DFT results

formula; symmetry; method; result
Zn2HfTiN4; Pc; HSE06, on the structure from r2SCAN; ε_∞ (HSE06) 7.66
hexagonal LiPd2Be15; P-6m2; anisotropic Eliashberg theory in r2SCAN; anisotropic Eliashberg T_c (r2SCAN) 0.1 K
cubic YBi3O6; Ia-3; r2SCAN; bulk modulus 129 GPa
(100) tetragonal LuMgAu2Sn2 surface; P-4m2; r2SCAN; surface formation energy 1.1 J m-2